Calculated properties

Compound & Symmetry & Functional & Remark & Hole effective mass (harmonic mean over directions) [m_e] \\
\hline
triclinic BiSbAs$_{2}$O$_{10}$ & No. 2 & WC & doubtful & 2.765 \\